First-principles data

Task: estimate the r2SCAN result for an O atom (bonded to 2 In and 1 Ga; 3.84 Å from the defect) at an O vacancy (charge +2; the missing O was bonded to 3 In and 1 Zn; nearest metals Zn at 1.7 Å, In at 2.2 Å, In at 2.3 Å, Ga at 3.1 Å and Ga at 3.3 Å) in amorphous InGaZnO4 (remark: not checked against measurements; a learned potential made the glass; includes a lasting rearrangement of the glass; without the cell's charged background, about 0.2 eV higher per unit of positive charge; with the core hole its sign may differ).
Answer: O 1s binding energy shift in the initial-state approximation, relative to the O mean in the pristine film -0.54 eV and O 1s binding energy shift without final-state effects, relative to the same atom in the absence of the defect -0.15 eV